Computed values

Nd2Pd2O5 [P42/m] was studied in HSE06 (remark: 4f levels left out), where its calculated energy band gap equals 2.94 eV.